ZrMoSe4, two-dimensional crystal by revPBE => density of states within about 0.2 eV of the Fermi level 0.544 states/eV per atom